Calculated properties

formula; space group; case; theory; remark; result
carbon dioxide; #180; -; rev-vdW-DF2; doubtful; hole eff. mass (directional harmonic avg.) 1.698 m_e
MgGaInSe2STe; P1; -; hybrid DFT (HSE06); -; "mass density 4.455 g/cc; mean distance to the closest neighbouring atom 2.439 Å; cell parameter a 5.721 Å; cell length b 5.944 Å; c-axis length 6.993 Å; mean bond length between the In site and its 4 nearest neighbours 2.618 Å"
PbZn3SSe3; #156; -; MS0; -; calculated Eg (direct) 1.710 eV
Sr2Ca2MgCdP4; #8; +2% uniaxial strain parallel to [100]; GLLB-SC; -; calculated Eg (direct) 2.565 eV
BaYPdNiO5; #99; under 2.5 GPa pressure; DFT (LDA); -; calculated bandgap energy 0.00 eV
RhCo2Fe9; #123; -; DFT (r2SCAN); -; E_f 0.66 eV atom⁻¹
TiSe2; R-3m; -; DFT (LDA); -; "electronic DOS in a window of about ±0.2 eV centered on the Fermi energy 0.331 states/eV per atom; mean carrier speed at the Fermi energy 4.481 10⁵ m/s"
La4PTe2O; #10; -; DFT (PBEsol); without LO-TO splitting; highest phonon wavenumber at q = 0 (without LO–TO splitting) 307 cm-1